Computed values

| Formula | Space group | System | Theory | Remark | Result |
|---|---|---|---|---|---|
| Hf2Au8Zn | C2/m | - | r²SCAN | - | electronic DOS in a window of about ±0.4 eV centered on the Fermi energy 0.299 states/eV per atom |
| trigonal ordered ZrNi2In0.5Ga0.5 | P-3m1, #164 | (10-10) slab, t_film = 10.8 Å | vdW-DF2 | - | computed energy band gap 0.00 eV |
| orthorhombic Zr2CoNiSi2 | Pmc2_1, #26 | - | r²SCAN | - | average distance d_avg from Ni to the 4 nearest atoms 2.401 angstrom |
| orthorhombic PtAu4Ag | Cmc2_1, #36 | (110) slab, t_film = 8.4 Å | HISS | doubtful: it includes the strain energy of another functional's geometry | specific surface energy 1.17 J/m2 |
| trigonal LaAu2ZnGa2 | P-3m1, #164 | - | r2SCAN+SOC | - | electronic DOS in a window of about ±0.2 eV centered on the Fermi energy 0.434 states/eV per atom |
| NbPt6Ni2 | - | (100) film, about 11 Å thick (on the ordered crystal's own axes), with Au for the outermost Pt | PBEsol | - | vacuum work function 4.96 eV |
| tetragonal Zr2FeIn | P4/mmm, #123 | (110) slab, t_film = 11.1 Å | rMS-RPBEl | - | electronic DOS in a window of about ±0.2 eV centered on the Fermi energy 0.660 states/eV per atom; spin polarization near EF 13.73 %; maximum site-projected spin moment 1.359 μ_B |
| β-RbCO2 | - | (010) slab, t_film = 16.9 Å | r²SCAN | - | vacuum work function 3.88 eV |
| cubic Ta3Sn | Pm-3n, #223 | - | PBEsol | - | electronic DOS in a window of about ±0.4 eV centered on the Fermi energy 1.020 states/eV per atom |
| orthorhombic PtSi | Pnma | Mg substituting for Si, 1 in 16 | r²SCAN | - | energy of substitution -0.94 eV |
| orthorhombic MnFeGe | Pmmn, #59 | (010) slab, t_film = 9.4 Å | SevenNet-l3i5 (machine-learned potential) | - | specific surface energy 1.36 J/m2 |
| monoclinic ScSeS | P2_1, #4 | (100) slab, t_film = 7.4 Å | r²SCAN | doubtful: the cells may differ in a second way, such as a distortion that only some of them made, so their differences needn't come from the stated change | computed minimum direct energy gap 1.723 eV |
| tetragonal MgRh2Al | P4/mmm, #123 | cadmium incorporated on the magnesium sublattice, 1/8 substitution | r2SCAN+SOC | - | energy of substitution 0.83 eV |
| trigonal ordered ZnS0.5Se0.375Te0.125 | P3m1, #156 | bromine incorporated on the sulfur sublattice (site 3 of 4), 1/12 substitution | r²SCAN | - | lattice parameter a 3.985 angstrom; lattice parameter c 25.92 angstrom; average distance from the dopant site to its 4 nearest neighbors 2.708 angstrom; relative variation of the volume per atom 2.175 % |
| tetragonal Ba2Au4AlGe3 | P-4m2, #115 | - | AM05 | - | electronic DOS in a window of about ±0.4 eV centered on the Fermi energy 0.455 states/eV per atom |
| orthorhombic Ta3MoS6Se2 | Imm2, #44 | neutral native selenium interstitial, 24-atom cell, μi = μi(pure element) | r2SCAN+D3(BJ) | - | defect formation enthalpy ΔHf 2.00 eV |